Computed values

[rVV10] MgGeF4 (P1, no. 1), 2D sheet, 1 layer: energy of cleavage = 0.43 J/m2
[r2SCAN+rVV10] La5Co2Ge (Fmmm), neutral La vacancy (14-fold site), 32-atom cell: density of electronic states g(E) within roughly 0.4 eV on either side of the Fermi level = 0.880 states/eV per atom
[DFT (r2SCAN)] EuHgGeSe4 (Ama2): largest atomic spin magnetic moment = 6.898 μB
[PET-OMAD-S (machine-learned potential)] SnAu (Pnma, no. 62), (1 0 0)-oriented surface, 4.3 Å film: surface energy γ = 0.62 J/m2
[DFT-PBEsol] rock-salt GaN (Fm-3m), Ru substituting for Ga, 1 in 16: substitution energy = 2.16 eV
[HISS] Ru3WSi2 (P4/mmm, no. 123), Ge(Si), 25% Ge: density of electronic states g(E) within roughly 0.4 eV on either side of the Fermi level = 0.287 states/eV per atom
[BEEF-vdW] Al4AgNi3 (P4/mmm, no. 123), neutral Al(Ag), 32-atom cell, from the pure elements (remark: doubtful: it includes the strain energy of another functional's geometry): formation energy E_f = 0.43 eV
[DFT (r2SCAN)] Ca4Pt3Ag (R-3m): unit-cell edge length a = 4.966 Å, unit-cell parameter c = 24.35 Å